Simulation summary

Task: estimate the optB88-vdW//rev-vdW-DF2 result for Mo(N(CH3)2)4 adsorbed on Mo(110) precovered with 4.6 H per nm² (surface cell area 1.75 nm²) (remark: the same calculation in rev-vdW-DF2 missed its lab check on clean surfaces; an adsorbed state may be short-lived).
Answer: change in adsorption energy relative to the clean surface (positive = weaker binding) 0.18 eV

Task: estimate the r²SCAN+rVV10//rev-vdW-DF2 result for Ru(cyclo[CH2CHCHCHCHCH]) adsorbed on Ru(0001) precovered with 9.8 O per nm² (1.02 nm² cell) (remark: the same calculation in rev-vdW-DF2 missed its lab check on clean surfaces; it binds differently on the clean surface).
Answer: change in adsorption energy relative to the clean surface (positive = weaker binding) 0.47 eV

Task: estimate the rev-vdW-DF2 result for Al(N(CH3)3) adsorbed on Rh(111) precovered with 9.9 AlCl per nm² (surface cell area 1.01 nm²) (remark: this method missed its lab check on clean surfaces; an adsorbed state may be short-lived; it binds differently on the clean surface).
Answer: change in adsorption energy relative to the clean surface (positive = weaker binding) 2.57 eV

Task: estimate the r²SCAN+rVV10//rev-vdW-DF2 result for N2H4 adsorbed on Ir(111) precovered with 1.2 (MeCp) per nm² (1.61 nm² cell) (remark: the same calculation in rev-vdW-DF2 missed its lab check on clean surfaces; the clean surface's cell may differ in width).
Answer: change in adsorption energy relative to the clean surface (positive = weaker binding) 0.36 eV